Calculated properties

crystal; symmetry; case; method; result; experimental value
NbMoCo2Si2; Pmn21, orthorhombic; -; DFT (r2SCAN); "shear modulus 129 GPa; Young's modulus 328 GPa"; -
Cs4Tl2PbHg8CdS16; F222, orthorhombic; -; DFT (r2SCAN); "density 5.56 g/cm³; energy above competing phases 38 meV/atom; cohesive energy 2.47 eV/atom"; -
CaLu2ZrS6; C2/m, monoclinic; -; DFT (r2SCAN); static permittivity that screens a point charge 15.1; -
YAlBr6; C2/c, monoclinic; -; DFT (r2SCAN); formation energy -1.70 eV per atom; -
Nb2WRe5N12; Amm2, orthorhombic; -; DFT (r2SCAN); magnetic moment 0.00 μB per atom; -
Hf2ZrSe6; P-3m1, trigonal; -; the study of doping limits (r2SCAN+rVV10, against HSE06's band edges); n-type doping limit below the conduction-band bottom -1.98 eV; -
Y6RhSe5(10-1) surface; C2/m, monoclinic; -; DFT (r2SCAN); surface energy 0.70 J/m²; -
BaCu2SiTe4; P3121, trigonal; carriers: holes; HSE06 with spin-orbit coupling where it matters, at 300 K; density-of-states mass of the holes in HSE06 0.43 mₑ; -
VMnP(102) surface; P-62m, hexagonal; -; r2SCAN+rVV10; surface energy 1.96 J/m²; -
CaO2; Pa-3, cubic; -; r2SCAN+rVV10; volume 13.1 Å³ per atom; -
Lu6MgPt7(10-10) surface; R-3, rhombohedral; -; DFT (r2SCAN); surface energy 1.29 J/m²; -
Ti3Ga2Al(110) surface; P4/mmm, tetragonal; slab: large; the study of adsorption in BEEF-vdW (on RPBE's structures); "spread of the adsorption energy of H over BEEF-vdW's ensemble 0.09 eV; spread of the adsorption energy of N over BEEF-vdW's ensemble 0.37 eV; spread of the adsorption energy of H less that of N over BEEF-vdW's ensemble 0.34 eV"; -
Sc3ThTiCN4(100) surface; C2/m, monoclinic; -; DFT (r2SCAN); work function 1.75 eV; -
Sn4TeSe7; R3m, rhombohedral; -; r2SCAN+rVV10; magnetic moment 0.00 μB per atom; -
Yb2AlTaO6; P21/c, monoclinic; -; DFT (r2SCAN); "density 9.71 g/cm³; cohesive energy 6.59 eV/atom"; -
Mg11Ti3O14; R3, rhombohedral; -; DFT (r2SCAN); "density 3.98 g/cm³; energy above competing phases 91 meV/atom; cohesive energy 5.44 eV/atom"; -
WSb2O6; P42/mnm, tetragonal; -; DFT (r2SCAN); "density 6.44 g/cm³; energy above competing phases 165 meV/atom; cohesive energy 5.01 eV/atom"; WSb2O6 (tungstibite, P21212): density = 6.9 g/cm³ (single crystal)
V2W4B2C5; P-6m2, hexagonal; -; DFT (r2SCAN); bulk modulus 362 GPa; -
VRe2N2(10-10) surface; P63/mmc, hexagonal; -; DFT (r2SCAN); surface energy 3.14 J/m²; -
La2BC(40-1) surface; C2/m, monoclinic; -; DFT (r2SCAN); work function 2.71 eV; -
MgBe2S3; Cmc21; -; hybrid DFT (HSE06); magnetic moment 0.00 μB per atom; -
Cs2BaTe2; P-3m1, trigonal; -; r2SCAN+rVV10; formation energy -1.49 eV per atom; -
ZrRuTe; Pnma; (110) surface; DFT (r2SCAN); surface energy 1.14 J/m²; -
Pd4B; P63/mmc; -; DFT (r2SCAN); "density 10.51 g/cm³; energy above competing phases 154 meV/atom; cohesive energy 4.61 eV/atom; states at Fermi level 0.45 per eV per atom"; -